Simulation summary

r²SCAN+rVV10//rev-vdW-DF2 gives solid Y(C12H19N2)(C5H5)2 (C12H19N2 has SMILES CC(C)[N-]C(NC(C)C)=C1C=CC=C1) (molecular crystal, space group P21/c, 4 formula units per primitive cell) (remark: the same calculation in rev-vdW-DF2 missed its lab check on differences between like compounds) an E_sub (no ZPE or thermal corrections) of 153.5 kJ mol⁻¹ and a heat of sublimation at 298 K (approximated as static energy − 2RT) of 148.6 kJ mol⁻¹.
r²SCAN+rVV10//rev-vdW-DF2 gives the sublimation 1/2 Ag2(C10H19N2)2(s) → AgC10H19N2(g) (C10H19N2 has SMILES CC(C)(C)N=C1CCC(C)(C)[N-]1) (molecular crystal, space group P21/c, 2 formula units per primitive cell) (remark: the same calculation in rev-vdW-DF2 missed its lab check on differences between like compounds) an E_sub (no ZPE or thermal corrections) of 276.8 kJ mol⁻¹ and a heat of sublimation at 298 K (approximated as static energy − 2RT) of 271.9 kJ mol⁻¹.
r²SCAN+rVV10//rev-vdW-DF2 predicts that solid Sn(C5H4NSe)2(Me)2 (C5H4NSe has SMILES [Se-]c1ccccn1) (molecular crystal, space group Pna21, 8 formula units per primitive cell) (remark: the same calculation in rev-vdW-DF2 missed its lab check on differences between like compounds) has an E_sub (no ZPE or thermal corrections) of 131.5 kJ mol⁻¹ and a heat of sublimation at 298 K (approximated as static energy − 2RT) of 126.6 kJ mol⁻¹.
PBE0-D4//rev-vdW-DF2 gives solid In(C5H15N2Si)3 (C5H15N2Si has SMILES CN(C)[N-][Si](C)(C)C) (molecular crystal, space group P-1, 4 formula units per primitive cell) (remark: the same calculation in rev-vdW-DF2 missed its lab check on differences between like compounds) an E_sub (no ZPE or thermal corrections) of 111.0 kJ mol⁻¹, a heat of sublimation at 298 K (approximated as static energy − 2RT) of 106.0 kJ mol⁻¹ and a ΔE_disp (D4 part of the static sublimation energy) of 130.7 kJ mol⁻¹.
PBE0-D4//rev-vdW-DF2 predicts that the sublimation Al2(C5H10N)2H4(s) → Al2(C5H10N)2H4(g) (C5H10N has SMILES C1CC[N-]CC1) (molecular crystal, space group P21/c, 2 formula units per primitive cell) (remark: the same calculation in rev-vdW-DF2 missed its lab check on differences between like compounds) has an E_sub (no ZPE or thermal corrections) of 96.4 kJ mol⁻¹, a heat of sublimation at 298 K of 91.8 kJ mol⁻¹ and a ΔE_disp (D4 part of the static sublimation energy) of 96.1 kJ mol⁻¹.
PBE0-D4//rev-vdW-DF2 gives solid Zn(tmeda)Cl2 (molecular crystal, space group P21/c, 4 formula units per primitive cell) (remark: the same calculation in rev-vdW-DF2 missed its lab check on differences between like compounds) an E_sub (no ZPE or thermal corrections) of 119.2 kJ mol⁻¹, a heat of sublimation at 298 K of 113.4 kJ mol⁻¹ and a ΔE_disp (D4 part of the static sublimation energy) of 78.1 kJ mol⁻¹.
rev-vdW-DF2 gives solid Al2(C12H22N2Si2)(Me)4 (C12H22N2Si2 has SMILES C[Si](C)(C)[N-]c1ccccc1[N-][Si](C)(C)C) (molecular crystal, space group P2/c, 2 formula units per primitive cell) (remark: this method missed its lab check on differences between like compounds; this functional's sublimation energies depend on the pseudopotentials) an E_sub (no ZPE or thermal corrections) of 120.1 kJ mol⁻¹, a heat of sublimation at 298 K (approximated as static energy − 2RT) of 115.1 kJ mol⁻¹, an intermolecular cohesive energy (molecules fixed in their crystal conformation) of 125.9 kJ mol⁻¹ and a conformational energy change from the in-crystal to the relaxed gas-phase geometry of -5.8 kJ mol⁻¹.
PBE0-D4//rev-vdW-DF2 gives solid Ti(C13H14Si)(NMe2)2 (C13H14Si has SMILES c1c[cH-]c([Si]2(c3cc[cH-]c3)CCC2)c1) (molecular crystal, space group P-1, 2 formula units per primitive cell, hypothetical packing copied from the Zr analogue) (remark: the same calculation in rev-vdW-DF2 missed its lab check on differences between like compounds) an E_sub (no ZPE or thermal corrections) of 105.0 kJ mol⁻¹, a heat of sublimation at 298 K (approximated as static energy − 2RT) of 100.1 kJ mol⁻¹ and a ΔE_disp (D4 part of the static sublimation energy) of 126.6 kJ mol⁻¹.
r²SCAN-D4//rev-vdW-DF2 gives solid Ga(C9H22N3Si)(Me)2 (C9H22N3Si has SMILES [CH2-][Si](C)(C)C1N(C)CN(C)CN1C) (molecular crystal, space group P21/c, 4 formula units per primitive cell) (remark: the same calculation in rev-vdW-DF2 missed its lab check on differences between like compounds) an E_sub (no ZPE or thermal corrections) of 104.7 kJ mol⁻¹, a heat of sublimation at 298 K (approximated as static energy − 2RT) of 99.8 kJ mol⁻¹ and a ΔE_disp (D4 part of the static sublimation energy) of 65.2 kJ mol⁻¹.
rev-vdW-DF2 gives solid Co(acac)(tfac)2 (molecular crystal, space group P212121, 4 formula units per primitive cell) (remark: this method missed its lab check on differences between like compounds; this functional's sublimation energies depend on the pseudopotentials) an E_sub (no ZPE or thermal corrections) of 132.1 kJ mol⁻¹, a heat of sublimation at 298 K (approximated as static energy − 2RT) of 127.2 kJ mol⁻¹, an intermolecular cohesive energy (molecules fixed in their crystal conformation) of 138.6 kJ mol⁻¹ and a conformational energy change from the in-crystal to the relaxed gas-phase geometry of -6.5 kJ mol⁻¹.
PBE0-D4//rev-vdW-DF2 predicts that solid Ga(C5H6ClO2)3 (C5H6ClO2 has SMILES CC(=O)C(Cl)=C(C)[O-]) (molecular crystal, space group C2/c, 2 formula units per primitive cell, hypothetical packing copied from the Al analogue) (remark: the same calculation in rev-vdW-DF2 missed its lab check on differences between like compounds) has an E_sub (no ZPE or thermal corrections) of 136.4 kJ mol⁻¹, a heat of sublimation at 298 K (approximated as static energy − 2RT) of 131.4 kJ mol⁻¹ and a ΔE_disp (D4 part of the static sublimation energy) of 155.2 kJ mol⁻¹.
r²SCAN-D4//rev-vdW-DF2 predicts that solid Fe(C8H14NO)2 (C8H14NO has SMILES CC([O-])=CC(C)=NC(C)C) (molecular crystal, space group Iba2, 4 formula units per primitive cell) (remark: the same calculation in rev-vdW-DF2 missed its lab check on differences between like compounds) has an E_sub (no ZPE or thermal corrections) of 129.2 kJ mol⁻¹, a heat of sublimation at 298 K (approximated as static energy − 2RT) of 124.3 kJ mol⁻¹ and a ΔE_disp (D4 part of the static sublimation energy) of 79.5 kJ mol⁻¹.